DFT results

Within HSE06 on r2SCAN geometries, an O atom (neighbours Ga at 1.83 Å (which has 4 O), Ga at 1.85 Å (3 O), Zn at 2.09 Å (5 O); 3.67 Å from the defect) at an O vacancy (charge +1; the missing O was bonded to 1 In and 3 Ga; nearest metals Ga at 2.0 Å, Ga at 2.3 Å, Ga at 2.4 Å, In at 2.5 Å and Ga at 3.7 Å) in amorphous-phase InGaZnO$_4$ (remark: not checked against measurements; a learned potential made the glass; it may ionize in a larger cell; this form is never the stable one in HSE06) is found to have an isotropic ¹⁷O hyperfine coupling of -54.2 MHz, a principal ¹⁷O hyperfine value (smallest in size) of -45.4 MHz, a principal ¹⁷O hyperfine value (middle in size) of -46.0 MHz and a principal ¹⁷O hyperfine value (largest in size) of -71.2 MHz.